First-principles data

- Ga₆Sr₅O₁₄ in Cmc2₁, no. 36: r²SCAN K0 89 GPa
- Rh₃Mg₂Sc in P3̄m1, no. 164: r²SCAN K0 136 GPa